## Rb2O (#166), (11-20)-oriented surface, film thickness 8.3 Å
DFT (PBEsol) results
mean nearest-neighbor separation: 2.549 Å
extent of the slab's atomic coordinates along the surface normal: 6.544 Å
minimum nearest-neighbour distance: 2.489 Å